Simulation summary

Ca2H3PO6 in P-62m, uniaxial strain ∥ [0001]: +3.6% | r2SCAN meta-GGA (remark: doubtful) | harmonic average of the effective mass of holes over crystal directions 4.631 mₑ
SnGe in R3m, (0001) in-plane biaxial strain of +1.6%, no out-of-plane cell relaxation | GFN1-xTB (tight binding) | strain energy Es 6.055 meV/atom | average in-plane stress (σxx + σyy)/2 (tensile > 0) 1.996 GPa
cinnabar-type HgSe in P3221, +0.75% biaxial strain in the (0001) plane | PET-MAD-S 1.6+D3(BJ) (machine-learned potential) | lowest zone-centre optic mode frequency (negative when imaginary) 32.36 cm^-1
Mo2SeTe3, isolated sheet | DFT (PBE) (remark: doubtful) | E_vac − E_VBM 5.09 eV
SnSi2O6 in C2, pressurized to 9 GPa | WC (remark: doubtful: it relaxed to a cell whose proportions differ from the given one's by over 8%) | harmonic average of the effective mass of holes over crystal directions 2.086 mₑ
HfVN2 in P4/mmm, uniaxial strain ∥ [100]: -2.4% | r2SCAN meta-GGA (remark: not the ground state) | theoretical electronic band gap 0.00 eV
GaBPSb in R3m | PBE+D3(BJ) | cell volume per atom 19.0 Å^3/atom
B4SbAs2P in P-42m | DFT (PBEsol) | formation energy from the elements 0.04 eV/atom